DFT results

| Crystal | Symmetry | System | Theory | Remark | Result |
|---|---|---|---|---|---|
| Nb3AlC2N2 | P3m1, #156 | - | r²SCAN | - | density of states within about 0.4 eV of the Fermi energy 0.467 states/eV per atom |
| ScAl2B6 | P6/mmm, #191 | neutral Al antisite on the B site, 54-atom cell | GGA-PBEsol | - | density of states within about 0.4 eV of the Fermi energy 0.167 states/eV per atom |
| TiIn3 | I4/mmm, #139 | - | GGA-PBEsol | - | density of states within about 0.4 eV of the Fermi energy 0.531 states/eV per atom |
| Sb4Se3 | R-3m, #166 | Te on the Se site (site 3 of 3), 5.56% Te | rev-vdW-DF2 | - | density of states within about 0.4 eV of the Fermi energy 0.141 states/eV per atom |
| Ti3Ni2Si4 | C2/m, #12 | - | optPBE-vdW | - | density of states within about 0.4 eV of the Fermi energy 0.536 states/eV per atom |
| V12AlSn3 | Fm-3, #202 | - | HISS | - | density of states within about 0.4 eV of the Fermi energy 0.731 states/eV per atom; mixing enthalpy with respect to Pm-3n V3Sn and Pm-3n V3Al 11.29 meV atom⁻¹ |
| Ag3Cu2Al3 | R3m, #160 | - | GGA-PBEsol | - | density of states within about 0.4 eV of the Fermi energy 0.278 states/eV per atom |
| Mg2Ru2P | C2/m | neutral O interstitial, 30-atom cell | SG4 | - | density of states within about 0.4 eV of the Fermi energy 0.422 states/eV per atom |
| Pd8InSn2 | Immm | neutral Pd vacancy (next to 1 In, 7 Pd and 3 Sn), 33-atom cell | HSE | - | density of states within about 0.4 eV of the Fermi energy 0.263 states/eV per atom |
| Sn4Sb3Te | Cmmm, #65 | - | HSE03 | - | density of states within about 0.4 eV of the Fermi energy 0.431 states/eV per atom |
| D019 Ti3In | P63/mmc | - | BLYP | - | density of states within about 0.4 eV of the Fermi energy 1.325 states/eV per atom |
| Au7InSn2Sb2 | Fmmm, #69 | Ag on the Au site (6-fold site), 1 in 14 | MS-PBEl | - | density of states within about 0.4 eV of the Fermi energy 0.432 states/eV per atom |
| HfRh6Ge3P | P-6m2 | Sn substituting for Ge, 1 in 9 | r²SCAN | - | density of states within about 0.4 eV of the Fermi energy 0.441 states/eV per atom |
| Lu2HfIn5 | Cmmm | - | OFR2 | - | density of states within about 0.4 eV of the Fermi energy 0.618 states/eV per atom |
| Mo3VS3Se5 | P3m1, #156 | Al on the Mo site (site 1 of 3), 1 in 9 | r²SCAN+rVV10 | - | density of states within about 0.4 eV of the Fermi energy 0.266 states/eV per atom; electron spin polarization in an energy window around EF -10.30 %; total magnetic moment per cell 5.559 μB; maximum local spin moment 1.077 μB |
| Sc5As4S | I4/m | - | HSE | - | density of states within about 0.4 eV of the Fermi energy 0.193 states/eV per atom |
| BaMgPt2Zn | I-4m2, #119 | - | r²SCAN+SOC | - | density of states within about 0.4 eV of the Fermi energy 0.349 states/eV per atom |
| Hf6CN5 | R-3, #148 | P on the N site (site 1 of 3), 1 in 20 | r²SCAN+SOC | - | density of states within about 0.4 eV of the Fermi energy 0.210 states/eV per atom |
| L12 Pt3In | Pm-3m | Au substituting for In, 1 in 8 | r²SCAN | - | density of states within about 0.4 eV of the Fermi energy 0.749 states/eV per atom |
| Co2Al5 | P6_3/mmc, #194 | Au on the Al site (next to 6 Al and 6 Co), 1 in 20 | GGA-PBEsol | doubtful: the average over energy may be far from the value at the Fermi level itself, and can even change the other way | density of states within about 0.4 eV of the Fermi energy 0.365 states/eV per atom |
| Sc5Si2Sb | Fmmm, #69 | Lu on the Sc site (4-fold site), 1 in 20 | optB88-vdW | - | density of states within about 0.4 eV of the Fermi energy 1.189 states/eV per atom |
| HfTi4C5 | I4/mmm, #139 | neutral C vacancy (next to 4 Hf and 2 Ti), 50-atom cell | mTASK | - | density of states within about 0.4 eV of the Fermi energy 0.121 states/eV per atom |
| YPd5Al | P4/mmm | Ag substituting for Pd (12-fold site), 1 in 20 | r²SCAN | - | density of states within about 0.4 eV of the Fermi energy 0.276 states/eV per atom |
| TiCu2Al | Fm-3m, #225 | Hg on the Al site, 1 in 8 | r²SCAN+rVV10 | - | density of states within about 0.4 eV of the Fermi energy 0.394 states/eV per atom |
| Y3Pd2Zn | P4/mmm | Li substituting for Pd, 1 in 8 | r²SCAN | - | density of states within about 0.4 eV of the Fermi energy 0.640 states/eV per atom |
| ZrPdNiSn | F-43m, #216 | - | GGA-PBEsol | - | density of states within about 0.4 eV of the Fermi energy 0.511 states/eV per atom |
| InAu2Bi | Pm, #6 | neutral Bi vacancy, 24-atom cell | GGA-PBEsol | - | density of states within about 0.4 eV of the Fermi energy 0.387 states/eV per atom |
| GeSi4C4Sn | Cm, #8 | neutral C antisite on the Si site (4-fold site), 30-atom cell | HSE | doubtful: the cells may differ in a second way, such as a distortion that only some of them made, so their differences needn't come from the stated change | density of states within about 0.4 eV of the Fermi energy 0.072 states/eV per atom |
| Hf2S | P6_3/mmc, #194 | Sr on the Hf site, 1 in 16 | HSE | - | density of states within about 0.4 eV of the Fermi energy 0.213 states/eV per atom |
| Ta3Nb4CN6 | P3m1, #156 | As on the N site (site 1 of 6), 4.17% As | HSE | - | density of states within about 0.4 eV of the Fermi energy 0.183 states/eV per atom |
| V6IrGe | Pm-3, #200 | Zn on the Ge site, 1 in 4 | BEEF-vdW | - | density of states within about 0.4 eV of the Fermi energy 1.063 states/eV per atom |
| TaWMo2Ru2Pt2 | Cmmm | - | r²SCAN+SOC | - | density of states within about 0.4 eV of the Fermi energy 0.621 states/eV per atom |